According to r²SCAN+rVV10 shifted to the HSE06 gap, calcium bromide iodide [P2_1/m, monoclinic] has a long-wavelength refractive index of 1.84, an electronic dielectric constant of 3.38, a n(589 nm) of 1.88, an optical anisotropy Δn in the long-wavelength limit of 0.024, a 589 nm birefringence of 0.026 and an Abbe coefficient of 28.
At the r2SCAN level, Sr2RhIrAl4 [Amm2, orthorhombic] shows a principal component of the electric field gradient at the rhodium site of 7.67 ×10²¹ V/m² and an asymmetry parameter η of the Rh EFG tensor of 0.03.